At the PBEsol on HSE06 geometries level, a Co(i) center in wurtzite gallium nitride (charge +1, spin 1, about C3v symmetry, nucleus: Ga with 4 N at 1.94 to 1.96 Å, 3.81 Å from the atom with the most spin, mean of 3 alike) (remark: the isotropic part lacks core polarization) shows an isotropic hyperfine parameter a(⁶⁹Ga) of -1.12 MHz and a ⁶⁹Ga anisotropic hyperfine parameter b (A∥ = a + 2b) of -0.42 MHz.